DFT results

MS1 run on AlNb3 in Immm, on the lattice of AlW3 finished: density of states within about 0.2 eV of the Fermi level = 0.975 states/eV per atom, mean Fermi velocity = 3.588 10⁵ m/s